First-principles data

Task: estimate the mBEEF result for MnCu2SeO6 (R3) (lattice fixed to that of MnCu2TeO6).
Answer: largest single-site spin moment (m_max) 2.581 μ_B